Calculations on the band of the bend of OH bonded to Si (mixed with the Si-O stretch of O bonded to Hf and Si; the lower in wavenumber of 2 such; one mode per cell) at the reacting site after the step Hf-O-H* + SiH(NMe2)3 → Hf-O-SiH(NMe2)2* + HNMe2 (earlier: HfCl4 binds at O-H and loses Cl as HCl, then H2O replaces the grafted group's Cl with OH, releasing HCl (three times)) on α-cristobalite SiO2(101) with a single-silanol density of 4.9 nm⁻² (slab model with a cell area of 1.6 nm²) with rev-vdW-DF2 (remark: not checked against measurements; the product may have lower forms) yield an infrared intensity (per cell, field normal to the surface) of 190 km/mol.